Compound  Symmetry  System  Functional  Calculated minimum direct band gap [eV]
α-LiAlO₂  -  (112̄0) slab, 7.1-Å-thick slab  HSE06@PBE  4.924
Li4GeSiS6  Cm  (010) surface, 11.8 Å film  HSEsol  3.570